Calculations on the Cu-Al compound Cu$_2$Al$_3$ [P-3m1] with DFT-LDA yield a density of states within about 0.4 eV of the Fermi level of 0.273 states/eV per atom.